Relaxed structures from a DFT study of Cr on Si's site at the Si core of the 90° Shockley partial in SiC (F-43m)

They can include metastable forms and reference structures, such as a clean host or a free molecule. Learned potentials proposed many of the starting structures, and made any amorphous part.

The host after the guest has left (288 C and 288 Si atoms), relaxed in r2SCAN:
576
Lattice="15.0888 -15.1411 0.0158 16.9147 15.1411 -0.0209 0 0 12.3218" pbc="T T T"
C 8.442 -7.879 0.013
C 13.823 -7.88 0.008
Si 15.61 -7.255 0.009
Si 20.91 -7.259 0.008
C 15.643 -5.363 0.018
C 20.928 -5.385 0.017
Si 22.699 -4.787 0.034
Si 12.083 -4.706 0.011
Si 17.432 -4.738 0.015
C 22.752 -2.901 0.034
C 27.845 -2.912 0.009
C 12.186 -2.816 0.022
C 17.537 -2.847 0.019
Si 14.036 -2.19 0.028
Si 19.336 -2.224 0.007
Si 16.12 0.324 0.026
C 16.294 2.214 0.022
C 27.273 2.161 0.002
C 11.096 2.365 0.018
Si 18.091 2.843 0.011
Si 12.848 2.911 0.026
C 18.161 4.734 0.012
C 23.552 4.682 0.03
C 12.88 4.776 0.024
Si 25.354 5.333 0.002
Si 9.351 5.405 0.009
Si 14.641 5.385 0.018
Si 19.955 5.354 0.01
C 9.342 7.255 0.014
C 14.641 7.262 0.016
C 19.969 7.253 0.003
Si 11.107 7.861 0.033
Si 16.404 7.891 0.006
Si 21.757 7.887 0.004
C 16.363 9.778 -0.003
C 21.731 9.79 -0.012
Si 12.828 10.361 0.011
Si 18.127 10.41 -0.011
C 14.34 -0.31 0.057
Si 23.548 2.756 0.068
C 11.082 9.722 0.057
Si 24.522 -2.322 0.176
Si 10.977 0.515 0.183
C 25.057 -0.497 0.608
Si 8.851 0.51 1.19
C 26.592 -0.49 1.313
C 13.061 -12.931 1.535
Si 14.826 -12.295 1.533
C 14.745 -10.405 1.541
C 20.042 -10.374 1.519
Si 11.133 -9.796 1.546
Si 16.515 -9.776 1.538
C 11.127 -7.875 1.543
C 16.494 -7.888 1.547
C 21.78 -7.883 1.545
Si 18.266 -7.26 1.546
C 7.548 -5.296 1.54
Si 9.364 -4.653 1.509
C 3.829 -2.814 1.537
C 9.412 -2.73 1.453
Si 5.618 -2.143 1.538
C 22.172 -0.383 1.5
C 5.378 -0.255 1.53
Si 3.512 0.34 1.515
Si 18.769 0.308 1.521
Si 30.183 0.315 1.494
C 3.277 2.223 1.507
C 18.968 2.197 1.545
C 8.469 2.32 1.471
Si 26.274 2.73 1.549
Si 20.8 2.803 1.544
Si 5 2.897 1.488
Si 10.216 2.955 1.548
C 20.851 4.708 1.548
C 26.247 4.67 1.536
Si 6.705 5.401 1.509
C 17.293 7.26 1.546
C 22.668 7.252 1.547
Si 19.073 7.891 1.541
C 19.041 9.787 1.531
Si 15.462 10.398 1.537
Si 20.822 10.431 1.526
C 15.371 12.284 1.519
Si 17.11 12.931 1.51
C 16.902 14.823 1.486
Si 23.548 -7.288 1.565
Si 7.545 -7.229 1.555
Si 12.929 -7.247 1.551
C 18.292 -5.375 1.554
C 23.542 -5.442 1.571
C 12.96 -5.345 1.559
Si 20.067 -4.757 1.557
Si 25.291 -4.834 1.635
Si 14.768 -4.728 1.561
C 20.148 -2.872 1.554
C 14.875 -2.835 1.574
Si 21.923 -2.274 1.565
Si 26.964 -2.326 1.556
Si 16.696 -2.205 1.562
Si 11.339 -2.145 1.553
C 11.779 -0.294 1.647
C 16.95 -0.32 1.56
Si 13.521 0.333 1.599
C 13.66 2.225 1.57
Si 15.436 2.852 1.563
C 15.503 4.74 1.558
C 10.229 4.803 1.556
Si 22.657 5.328 1.568
Si 11.997 5.388 1.562
Si 17.281 5.369 1.551
C 11.992 7.249 1.569
Si 13.75 7.877 1.556
C 13.714 9.754 1.554
C 25.262 -2.99 1.721
C 24.388 2.108 1.659
Si 23.921 0.232 1.875
C 9.106 -0.279 2.9
Si 8.598 -2.102 3.022
C 2.63 -0.309 3.035
C 29.282 -0.333 2.995
Si 0.829 0.322 3.04
Si 21.343 0.267 3.032
Si 27.405 0.268 2.957
C 5.83 2.353 3.042
Si 7.586 2.952 3.01
C 7.586 4.805 3.046
Si 14.463 12.918 3.049
C 15.723 -12.927 3.071
Si 17.475 -12.291 3.069
C 12.053 -10.414 3.084
C 17.403 -10.407 3.077
Si 13.839 -9.779 3.083
Si 19.158 -9.768 3.073
C 8.442 -7.882 3.092
C 13.822 -7.881 3.09
C 19.136 -7.895 3.085
Si 15.61 -7.257 3.09
Si 20.898 -7.277 3.088
Si 10.234 -7.224 3.084
C 15.642 -5.366 3.099
C 20.904 -5.419 3.096
C 10.251 -5.296 3.076
Si 22.669 -4.845 3.104
Si 12.074 -4.697 3.103
Si 17.431 -4.741 3.097
Si 6.649 -4.639 3.083
C 22.675 -3.02 3.1
C 17.531 -2.852 3.102
C 27.847 -2.901 3.102
C 12.156 -2.798 3.128
C 6.643 -2.672 3.071
Si 2.865 -2.2 3.064
Si 14.017 -2.187 3.12
Si 19.324 -2.228 3.094
C 19.549 -0.339 3.078
Si 16.104 0.322 3.117
Si 10.87 0.35 3.14
C 11.023 2.24 3.087
C 16.288 2.211 3.102
C 21.663 2.155 3.106
C 27.249 2.167 3.061
Si 18.09 2.838 3.09
Si 29.038 2.824 3.052
Si 12.795 2.857 3.102
C 12.851 4.738 3.102
C 18.162 4.733 3.089
C 23.549 4.681 3.129
Si 25.354 5.33 3.084
Si 9.348 5.401 3.09
Si 14.622 5.364 3.096
Si 19.959 5.356 3.088
C 14.63 7.245 3.095
C 9.341 7.254 3.096
C 19.977 7.262 3.081
Si 11.109 7.85 3.114
Si 16.396 7.882 3.086
Si 21.771 7.903 3.082
C 11.09 9.702 3.138
C 16.358 9.77 3.077
C 21.76 9.826 3.068
Si 12.825 10.361 3.099
Si 18.122 10.405 3.068
C 18.023 12.295 3.051
C 14.293 -0.305 3.159
Si 6.023 0.502 3.153
Si 23.537 2.757 3.189
Si 24.356 -2.347 3.274
C 23.846 -0.514 3.739
Si 8.098 0.521 4.225
C 22.308 -0.504 4.415
C 26.737 -0.378 4.544
C 8.439 2.325 4.544
C 13.043 -12.935 4.612
Si 14.815 -12.3 4.614
C 14.739 -10.409 4.622
C 20.036 -10.371 4.624
Si 11.151 -9.774 4.628
Si 16.511 -9.779 4.621
C 11.136 -7.862 4.627
C 16.491 -7.892 4.629
C 21.78 -7.882 4.629
Si 18.263 -7.265 4.629
Si 23.548 -7.283 4.649
Si 7.541 -7.234 4.632
Si 12.933 -7.24 4.632
C 18.288 -5.384 4.637
C 7.543 -5.304 4.625
C 12.961 -5.34 4.642
Si 20.061 -4.773 4.635
Si 9.353 -4.656 4.627
Si 14.769 -4.727 4.643
C 20.136 -2.898 4.635
C 3.796 -2.838 4.602
C 9.386 -2.731 4.628
Si 21.906 -2.331 4.623
Si 26.959 -2.27 4.633
Si 5.563 -2.151 4.593
Si 16.69 -2.208 4.645
C 5.148 -0.289 4.598
Si 3.409 0.329 4.599
Si 18.739 0.311 4.624
Si 30.153 0.311 4.554
C 3.259 2.223 4.599
C 18.95 2.201 4.632
Si 15.42 2.844 4.64
Si 20.778 2.816 4.63
Si 26.344 2.809 4.635
Si 4.985 2.902 4.597
Si 10.193 2.896 4.622
C 15.492 4.732 4.637
C 20.841 4.716 4.632
C 26.283 4.714 4.619
C 10.219 4.764 4.627
Si 22.649 5.338 4.649
Si 6.703 5.399 4.597
Si 11.985 5.369 4.643
Si 17.274 5.361 4.63
C 17.287 7.252 4.625
C 22.663 7.255 4.627
Si 13.746 7.866 4.636
Si 19.067 7.881 4.62
C 13.713 9.741 4.632
C 19.031 9.775 4.609
Si 15.458 10.395 4.615
Si 20.808 10.416 4.603
C 15.364 12.285 4.595
Si 17.102 12.929 4.585
C 16.884 14.823 4.553
C 23.544 -5.429 4.655
Si 25.3 -4.825 4.692
C 25.278 -2.973 4.746
C 14.871 -2.837 4.657
Si 11.275 -2.146 4.685
C 16.929 -0.322 4.654
Si 13.412 0.343 4.694
C 24.563 2.142 4.743
C 13.63 2.222 4.652
C 11.987 7.235 4.651
C 11.537 -0.263 4.767
Si 24.992 0.26 4.956
C 7.788 -0.27 5.902
C 6.504 -2.812 6.14
Si 2.85 -2.208 6.143
Si 8.289 -2.115 6.082
C 2.587 -0.319 6.139
C 19.635 -0.343 6.118
C 29.365 -0.337 6.115
Si 0.799 0.317 6.134
Si 6.012 0.34 6.098
Si 21.515 0.256 6.058
Si 27.571 0.265 6.077
C 5.881 2.239 6.114
C 21.693 2.154 6.145
Si 29.049 2.833 6.147
Si 7.594 2.933 6.098
C 7.582 4.788 6.131
C 21.72 9.779 6.148
Si 18.116 10.4 6.147
C 18.012 12.289 6.129
Si 14.469 12.908 6.138
C 15.714 -12.929 6.155
Si 17.467 -12.292 6.155
C 12.057 -10.41 6.167
C 17.402 -10.405 6.162
Si 13.841 -9.776 6.166
Si 19.158 -9.761 6.164
C 8.441 -7.882 6.173
C 13.823 -7.88 6.171
C 19.143 -7.884 6.171
Si 15.61 -7.257 6.172
Si 20.91 -7.263 6.172
Si 10.233 -7.226 6.17
C 15.643 -5.365 6.18
C 20.928 -5.388 6.179
C 10.252 -5.302 6.167
Si 22.7 -4.788 6.194
Si 6.589 -4.703 6.159
Si 12.074 -4.698 6.187
Si 17.432 -4.74 6.177
C 17.537 -2.851 6.18
C 22.753 -2.903 6.195
C 27.844 -2.915 6.169
C 12.157 -2.8 6.212
Si 14.009 -2.193 6.2
Si 19.336 -2.226 6.168
C 14.251 -0.309 6.22
Si 16.074 0.322 6.186
C 16.275 2.209 6.18
C 27.273 2.16 6.163
C 11.05 2.322 6.192
Si 18.079 2.838 6.17
Si 23.548 2.754 6.228
Si 12.811 2.886 6.193
C 18.153 4.728 6.171
C 23.551 4.68 6.189
C 12.861 4.756 6.186
Si 19.95 5.348 6.17
Si 25.353 5.331 6.162
Si 9.347 5.388 6.163
Si 14.626 5.372 6.179
C 9.341 7.242 6.17
C 19.963 7.246 6.163
C 14.631 7.25 6.176
Si 11.104 7.854 6.192
Si 16.395 7.882 6.165
Si 21.751 7.879 6.164
C 11.08 9.717 6.216
C 16.354 9.769 6.156
Si 12.826 10.357 6.171
Si 24.523 -2.323 6.336
Si 10.834 0.484 6.398
C 25.059 -0.498 6.769
Si 8.646 0.497 7.366
C 26.594 -0.491 7.475
C 5.235 -0.31 7.647
C 8.465 2.343 7.625
C 13.058 -12.933 7.7
Si 14.822 -12.297 7.699
C 14.743 -10.407 7.704
C 20.046 -10.4 7.695
Si 11.133 -9.798 7.709
Si 16.513 -9.777 7.704
C 11.127 -7.877 7.708
C 16.494 -7.889 7.71
C 21.78 -7.892 7.709
Si 18.266 -7.26 7.711
Si 23.547 -7.294 7.722
Si 7.54 -7.237 7.713
Si 12.928 -7.248 7.713
C 18.293 -5.377 7.716
C 23.542 -5.446 7.73
C 7.531 -5.308 7.7
C 12.96 -5.346 7.722
Si 20.068 -4.76 7.718
Si 14.769 -4.729 7.721
Si 9.335 -4.628 7.687
C 20.15 -2.874 7.714
C 3.778 -2.848 7.688
C 14.873 -2.837 7.732
C 9.33 -2.654 7.657
Si 21.924 -2.275 7.725
Si 26.965 -2.327 7.717
Si 5.543 -2.194 7.676
Si 16.693 -2.208 7.719
C 22.173 -0.384 7.659
C 16.937 -0.322 7.707
Si 3.446 0.32 7.665
Si 18.762 0.307 7.673
Si 30.177 0.313 7.662
C 3.274 2.213 7.673
C 13.645 2.225 7.735
C 18.963 2.195 7.701
Si 26.273 2.729 7.711
Si 15.426 2.848 7.723
Si 20.798 2.799 7.702
Si 5.014 2.86 7.664
Si 10.209 2.96 7.716
C 15.496 4.735 7.718
C 20.847 4.703 7.708
C 26.246 4.669 7.697
C 10.226 4.806 7.718
Si 22.654 5.323 7.728
Si 6.706 5.388 7.678
Si 11.995 5.388 7.726
Si 17.274 5.362 7.711
C 11.99 7.249 7.73
C 22.662 7.243 7.707
C 17.284 7.252 7.706
Si 13.748 7.876 7.718
Si 19.062 7.878 7.701
C 13.711 9.752 7.714
C 19.022 9.77 7.69
Si 15.459 10.395 7.697
Si 20.796 10.403 7.684
C 15.366 12.28 7.68
Si 17.104 12.927 7.672
C 16.89 14.82 7.662
Si 25.29 -4.836 7.794
Si 11.282 -2.123 7.753
Si 13.455 0.338 7.789
C 24.388 2.107 7.82
C 25.263 -2.992 7.882
C 11.658 -0.267 7.885
Si 23.922 0.232 8.034
C 7.889 -0.244 8.979
Si 6.099 0.345 9.144
Si 27.404 0.267 9.121
C 15.727 -12.93 9.236
Si 17.481 -12.297 9.233
C 12.053 -10.417 9.245
C 17.404 -10.412 9.24
Si 13.838 -9.781 9.244
Si 19.162 -9.779 9.238
C 13.824 -7.885 9.249
C 19.138 -7.902 9.248
Si 10.23 -7.22 9.243
C 10.245 -5.283 9.231
Si 6.595 -4.7 9.239
C 6.517 -2.805 9.221
Si 2.856 -2.211 9.229
Si 8.305 -2.099 9.167
C 2.633 -0.32 9.216
C 19.549 -0.339 9.231
C 29.281 -0.334 9.163
Si 0.831 0.318 9.215
Si 21.343 0.266 9.189
C 5.903 2.234 9.193
C 27.248 2.166 9.223
Si 18.091 2.837 9.247
Si 29.038 2.822 9.215
Si 7.614 2.927 9.179
C 18.159 4.729 9.248
C 7.59 4.787 9.215
Si 19.954 5.347 9.248
Si 25.353 5.329 9.245
C 19.965 7.246 9.241
Si 16.398 7.885 9.247
Si 21.754 7.88 9.242
C 16.356 9.771 9.238
C 21.723 9.782 9.226
Si 18.117 10.401 9.23
C 18.017 12.29 9.214
Si 14.464 12.918 9.213
C 8.44 -7.883 9.253
Si 15.61 -7.258 9.25
Si 20.899 -7.282 9.25
C 15.644 -5.367 9.258
C 20.904 -5.423 9.257
Si 22.669 -4.848 9.264
Si 12.074 -4.695 9.261
Si 17.431 -4.74 9.256
C 22.676 -3.021 9.26
C 17.534 -2.851 9.258
C 27.847 -2.9 9.265
C 12.157 -2.8 9.282
Si 14.021 -2.188 9.276
Si 19.325 -2.227 9.252
C 14.31 -0.307 9.302
Si 16.113 0.323 9.265
C 16.292 2.211 9.258
C 21.662 2.154 9.265
C 11.065 2.337 9.271
Si 23.536 2.756 9.349
Si 12.828 2.895 9.273
C 23.548 4.68 9.29
C 12.868 4.766 9.267
Si 9.348 5.407 9.251
Si 14.633 5.377 9.259
C 9.339 7.258 9.256
C 14.635 7.255 9.256
Si 11.109 7.853 9.275
C 11.09 9.705 9.299
Si 12.826 10.362 9.261
Si 24.356 -2.347 9.435
Si 10.895 0.492 9.485
C 23.845 -0.514 9.899
Si 8.697 0.493 10.486
C 22.306 -0.504 10.575
C 9.349 -2.658 10.735
C 26.734 -0.378 10.707
C 5.3 -0.298 10.72
Si 3.493 0.325 10.741
Si 30.159 0.311 10.721
C 8.483 2.339 10.715
Si 5.028 2.859 10.74
C 16.896 14.823 10.726
C 13.046 -12.936 10.775
Si 14.819 -12.301 10.775
C 14.74 -10.41 10.783
C 20.052 -10.4 10.772
Si 11.151 -9.774 10.786
Si 16.511 -9.779 10.781
C 11.137 -7.863 10.781
C 16.491 -7.891 10.789
C 21.782 -7.887 10.791
Si 18.263 -7.263 10.787
Si 23.548 -7.281 10.812
Si 7.542 -7.234 10.794
Si 12.935 -7.243 10.789
C 18.288 -5.382 10.796
C 23.544 -5.427 10.817
C 7.537 -5.304 10.781
C 12.967 -5.347 10.793
Si 20.061 -4.771 10.795
Si 14.772 -4.728 10.799
Si 9.344 -4.628 10.765
C 20.135 -2.896 10.795
C 3.795 -2.841 10.771
C 14.883 -2.838 10.807
Si 21.906 -2.331 10.783
Si 26.959 -2.269 10.795
Si 5.565 -2.186 10.76
Si 16.698 -2.205 10.801
Si 11.303 -2.126 10.826
C 16.946 -0.319 10.803
Si 18.748 0.312 10.779
C 3.289 2.215 10.75
C 13.665 2.23 10.812
C 18.955 2.202 10.791
Si 20.78 2.816 10.79
Si 26.343 2.809 10.796
Si 15.442 2.852 10.802
Si 10.225 2.971 10.796
C 15.504 4.74 10.798
C 20.842 4.716 10.793
C 26.282 4.714 10.78
C 10.232 4.815 10.797
Si 22.649 5.337 10.811
Si 6.711 5.391 10.759
Si 12.002 5.395 10.808
Si 17.282 5.365 10.791
C 11.994 7.254 10.814
C 17.29 7.255 10.787
C 22.662 7.253 10.788
Si 13.754 7.878 10.798
Si 19.068 7.881 10.782
C 13.717 9.75 10.794
C 19.029 9.775 10.771
Si 15.462 10.4 10.778
Si 20.805 10.408 10.766
C 15.369 12.289 10.759
Si 17.109 12.931 10.752
Si 25.3 -4.823 10.854
C 25.277 -2.972 10.907
C 11.722 -0.271 10.948
Si 13.506 0.339 10.86
C 24.561 2.143 10.904
Si 24.99 0.26 11.117
C 7.927 -0.265 12.103
Si 21.515 0.257 12.22
Si 27.57 0.266 12.238
Si 6.14 0.36 12.249
C 15.727 -12.928 12.311
Si 17.481 -12.295 12.305
C 12.057 -10.409 12.327
C 17.407 -10.406 12.316
Si 13.841 -9.776 12.326
Si 19.163 -9.762 12.308
C 19.144 -7.883 12.323
Si 10.236 -7.226 12.319
C 10.259 -5.303 12.301
Si 6.603 -4.693 12.322
C 6.534 -2.799 12.307
Si 2.879 -2.201 12.313
Si 8.332 -2.122 12.255
C 2.667 -0.311 12.295
C 19.637 -0.341 12.28
C 29.364 -0.336 12.276
Si 0.839 0.321 12.292
C 5.906 2.245 12.279
C 21.694 2.156 12.307
Si 29.049 2.834 12.307
Si 7.616 2.929 12.259
C 7.593 4.788 12.296
C 18.032 12.301 12.297
Si 14.471 12.911 12.3
